Computed values

Crystal & Symmetry & expt. & Method & Birefringence Δn & Refractive index (RI) \\
\hline
alpha-V2O5 & Pmmn & refractive index = 2.42 & r2SCAN, of the electrons alone, at long wavelengths & 0.528 & 2.237 \\
CaTe (calcium telluride) & Pm-3m & - & PBE0, of the electrons alone, at long wavelengths & 0.000 & 2.711 \\
hexagonal ErInO$_3$ & - & - & r2SCANh, of the electrons alone, at long wavelengths & 0.029 & 1.966 \\
LiNbO3-type magnesium metastannate & - & - & r2SCAN, of the electrons alone, at long wavelengths & 0.007 & 1.935 \\
Li$_4$Fe$_2$Si$_3$O$_{10}$ & C2/c & - & HSE06, on the structure from r2SCAN+U, of the electrons alone, at long wavelengths & 0.021 & 1.667 \\
CaTiF$_5$ (calcium titanium fluoride) & C2/c & - & HSE06, on the structure from r2SCAN+U, of the electrons alone, at long wavelengths & 0.025 & 1.445 \\
ZnGaPS & R3m & - & r2SCANh, of the electrons alone, at long wavelengths & 0.060 & 2.632 \\
Gd$_3$CuO$_6$ (gadolinium copper oxide) & P-1 & - & HSE06, on the structure from r2SCAN+U, of the electrons alone, at long wavelengths & 0.381 & 2.177 \\
anatase TiO2 & I41/amd & size of the birefringence = 0.073 (anatase, at 589 nm), refractive index = 2.52 (anatase, powder, pigment) & r2SCAN, of the electrons alone, at long wavelengths & 0.089 & 2.452 \\
DyAgSe$_2$ (dysprosium silver selenide) & P2$_1$2$_1$2$_1$ & - & r2SCANh, of the electrons alone, at long wavelengths & 0.115 & 2.689 \\
Ga7Te10 & R32 & - & r2SCAN, of the electrons alone, at long wavelengths & 0.130 & 2.928 \\
ZnSc$_2$O$_4$ spinel & - & - & r2SCANh, of the electrons alone, at long wavelengths & 0.000 & 1.981 \\
orthorhombic calcium stannate & - & - & r2SCAN, of the electrons alone, at long wavelengths & 0.012 & 1.984 \\
SrTa2O6 & Pnma & - & HSE06, of the electrons alone, at long wavelengths & 0.157 & 2.045 \\
BaCa2Y6O12 & P-6 & - & PBE0, of the electrons alone, at long wavelengths & 0.028 & 1.926 \\
LiNbO3-type manganese titanate & - & MnTiO3 (pyrophanite): refractive index = 2.48 (at 589 nm, anisotropic crystal); MnTiO3 (pyrophanite, R-3): size of the birefringence = 0.27 (at 589 nm) & HSE06, on the structure from r2SCAN+U, of the electrons alone, at long wavelengths & 0.151 & 2.279 \\
Ra$_2$MgO$_3$ (radium magnesium oxide) & Immm & - & r2SCAN, of the electrons alone, at long wavelengths & 0.117 & 2.020 \\
SmInS$_3$ (samarium indium sulfide) & Pmc2$_1$ & - & r2SCAN, of the electrons alone, at long wavelengths & 0.103 & 2.677 \\
MgSe$_2$O$_5$ (magnesium diselenite) & Pbcn & - & r2SCAN, of the electrons alone, at long wavelengths & 0.029 & 1.863 \\
BaYZn$_3$GaO$_7$ & P6$_3$mc & - & r2SCAN, of the electrons alone, at long wavelengths & 0.001 & 1.943 \\
Tl$_2$SeBr$_2$Cl$_4$ & I4/m & - & HSEsol, of the electrons alone, at long wavelengths & 0.083 & 2.160 \\
Sr3W2O9 & C2/c & - & r2SCANh, of the electrons alone, at long wavelengths & 0.111 & 2.027 \\
YCrO$_3$ (yttrium chromite) & Pnma & - & HSE06, on the structure from r2SCAN+U, of the electrons alone, at long wavelengths & 0.034 & 2.144 \\
mullite-type Al$_5$O$_6$(BO$_3$) & - & - & r2SCAN, of the electrons alone, at long wavelengths & 0.024 & 1.606 \\
In$_2$TeO$_6$ (indium tellurate) & P321 & - & r2SCANh, of the electrons alone, at long wavelengths & 0.050 & 1.948 \\
Li$_4$Mn$_2$Ti$_3$V$_3$O$_{16}$ & P1 & - & HSE06, on the structure from r2SCAN+U, of the electrons alone, at long wavelengths & 0.257 & 2.133 \\
Ca$_2$Ga$_6$O$_{11}$ (calcium gallium oxide) & Pnnm & - & PBE0, of the electrons alone, at long wavelengths & 0.041 & 1.802 \\
SrZrSi2O7 & P21/c & - & r2SCAN, of the electrons alone, at long wavelengths & 0.009 & 1.757 \\
CuZn$_2$AlSe$_4$ (copper zinc aluminum selenide) & I-42m & - & r2SCANh, of the electrons alone, at long wavelengths & 0.006 & 2.497 \\
spinel CdAl2O4 & Fd-3m & - & r2SCAN0, of the electrons alone, at long wavelengths & 0.000 & 1.782 \\
Mg3ZnSe4 & P-43m & - & r2SCANh, of the electrons alone, at long wavelengths & 0.000 & 2.137 \\
smithsonite (zinc carbonate) & - & size of the birefringence = 0.23 (smithsonite, at 589 nm), refractive index = 1.7 & r2SCAN, of the electrons alone, at long wavelengths & 0.226 & 1.800 \\